Simulation summary

According to r²SCAN, Ag4SiS4 (C2, #5) has a per-atom electron population of the occupied Ag(4d) states of 9.8, a barycentre of the filled part of the Ag 4d band referenced to the valence band edge E_v of -3.59 eV, a per-atom electron population of the occupied Si(3p) states of 2.2, a per-atom electron population of the occupied S(3p) states of 4.8 and a barycentre of the filled part of the S 3p band referenced to the valence band edge E_v of -3.24 eV. According to r²SCAN, EuPd2S4O16 (C2/m, #12) has a per-atom electron population of the occupied S(3p) states of 1.2, an occupied S 3p band center relative to the Fermi level of -6.91 eV, a per-atom electron population of the occupied O(2p) states of 4.8 and an occupied O 2p band center relative to the Fermi level of -3.71 eV. At the r²SCAN level, RaSi2O2N2 (Pbcn, #60) shows a per-atom electron population of the occupied Si(3p) states of 1.1, a barycentre of the filled part of the Si 3p band referenced to the valence band edge E_v of -4.45 eV, a per-atom electron population of the occupied O(2p) states of 5.3, a barycentre of the filled part of the O 2p band referenced to the valence band edge E_v of -2.33 eV, a per-atom electron population of the occupied N(2p) states of 4.6 and a barycentre of the filled part of the N 2p band referenced to the valence band edge E_v of -3.41 eV. At the r²SCAN level, SrCaSnP2O8 (P21/m, #11) shows a per-atom electron population of the occupied O(2p) states of 5.1 and a barycentre of the filled part of the O 2p band referenced to the valence band edge E_v of -2.61 eV. At the r²SCAN level, Y2Ir4Ge3Si (P-4m2) shows a per-atom electron population of the occupied Y(4d) states of 2.0, an occupied Y 4d band center relative to the Fermi level of -2.84 eV, a per-atom electron population of the occupied Ir(5d) states of 8.1, an occupied Ir 5d band center relative to the Fermi level of -3.22 eV, a per-atom electron population of the occupied Ge(4s) states of 1.3 and an occupied Ge 4s band center relative to the Fermi level of -9.82 eV. According to r²SCAN, Be8Na5KO11 (P-1, #2) has a per-atom electron population of the occupied K(3p) states of 5.9, a barycentre of the filled part of the K 3p band referenced to the valence band edge E_v of -11.95 eV, a per-atom electron population of the occupied O(2p) states of 5.1 and a barycentre of the filled part of the O 2p band referenced to the valence band edge E_v of -1.93 eV. At the r2SCAN+rVV10 level, Pu2CuRbSe4 (Cmcm, #63) shows a per-atom electron population of the occupied Rb(4p) states of 6.0, a barycentre of the filled part of the Rb 4p band referenced to the valence band edge E_v of -11.19 eV, a per-atom electron population of the occupied Cu(3d) states of 9.7, a barycentre of the filled part of the Cu 3d band referenced to the valence band edge E_v of -2.25 eV, a per-atom electron population of the occupied Pu(6d) states of 2.1 and a per-atom electron population of the occupied Pu(5f) states of 5.3. According to r2SCAN+U, NpRbCs2Br6 (P21/c, #14) has a per-atom electron population of the occupied Cs(5p) states of 6.0, a barycentre of the filled part of the Cs 5p band referenced to the valence band edge E_v of -7.95 eV, a per-atom electron population of the occupied Rb(4p) states of 6.0, a barycentre of the filled part of the Rb 4p band referenced to the valence band edge E_v of -10.47 eV, a per-atom electron population of the occupied Np(6d) states of 1.7 and a per-atom electron population of the occupied Np(5f) states of 4.2. At the r2SCAN+U level, CoBa2F6 (I4/mmm, #139) shows a per-atom electron population of the occupied Ba(5p) states of 5.9, a barycentre of the filled part of the Ba 5p band referenced to the valence band edge E_v of -10.67 eV, a per-atom electron population of the occupied Co(3d) states of 7.2, a barycentre of the filled part of the Co 3d band referenced to the valence band edge E_v of -2.19 eV, a per-atom electron population of the occupied F(2p) states of 5.8 and a barycentre of the filled part of the F 2p band referenced to the valence band edge E_v of -3.43 eV. At the r²SCAN level, PaCuPb2S5 (Cmc21, #36) shows a per-atom electron population of the occupied Pb(6s) states of 1.9, a barycentre of the filled part of the Pb 6s band referenced to the valence band edge E_v of -7.40 eV, a per-atom electron population of the occupied Pb(6p) states of 1.4, a per-atom electron population of the occupied Cu(3d) states of 9.7, a barycentre of the filled part of the Cu 3d band referenced to the valence band edge E_v of -1.91 eV and a per-atom electron population of the occupied Pa(6d) states of 2.8. At the r²SCAN level, ZrTlFr2OF5 (I4mm, #107) shows a per-atom electron population of the occupied O(2p) states of 4.9, a barycentre of the filled part of the O 2p band referenced to the valence band edge E_v of -1.00 eV, a per-atom electron population of the occupied F(2p) states of 5.6 and a barycentre of the filled part of the F 2p band referenced to the valence band edge E_v of -3.60 eV. At the r2SCAN+U level, V6O7F5 (C2, #5) shows a per-atom electron population of the occupied V(3d) states of 3.0, an occupied V 3d band center relative to the Fermi level of -2.78 eV, a per-atom electron population of the occupied O(2p) states of 5.0, an occupied O 2p band center relative to the Fermi level of -4.32 eV, a per-atom electron population of the occupied F(2p) states of 5.6 and an occupied F 2p band center relative to the Fermi level of -6.73 eV.